First-principles data

Compound & Space group & Case & Functional & Remark & Result \\
\hline
HfZrO4 & Pc & Al on Zr's site next to La on Zr's site, polar orthorhombic phase, Hf and Zr in alternate (001) planes, charge -1, spin 1/2, about C1 symmetry & PBEsol on HSE06 geometries & this charge is never the stable one & net spin on all the Al atoms 0.00 electrons; net spin on all the Hf atoms 0.00 electrons; net spin on all the La atoms 0.02 electrons; net spin on all the O atoms 0.99 electrons; net spin on all the Zr atoms -0.01 electrons \\
sapphire (alumina) & - & defect pair of a Ga-on-Al substitution and an O-site vacancy, +1 charge state, S = 1/2, symmetry close to C1 & HSE & this charge is never the stable one & net spin on all the Al atoms 0.31 electrons; net spin on all the Ga atoms 0.32 electrons; net spin on all the O atoms 0.36 electrons \\
2H-aluminum nitride & - & defect pair of a B-on-Al substitution and a Ge-on-Al substitution, 0 charge state, S = 1/2, symmetry close to C1 & DD-PBE0 on HSE06 geometries & this charge is never the stable one & net spin on all the Al atoms 0.14 electrons; net spin on all the B atoms 0.02 electrons; net spin on all the Ge atoms 0.29 electrons; net spin on all the N atoms 0.55 electrons \\
monoclinic hafnium oxide & - & defect pair of an Al-on-Hf substitution and a Ta-on-Hf substitution, -1 charge state, S = 1/2, symmetry close to C1 & HSE & - & net spin on all the Al atoms 0.00 electrons; net spin on all the Hf atoms 0.09 electrons; net spin on all the O atoms 0.25 electrons; net spin on all the Ta atoms 0.66 electrons \\